Calculated properties

At the r²SCAN+D3(BJ) level, 1T-NbTe2 [P-3m1] (uniaxial ε_[1-100] = -1.5%, ε_⊥ = 0) shows a lowest optical phonon at the zone centre (negative if imaginary) of 112.5 cm⁻¹.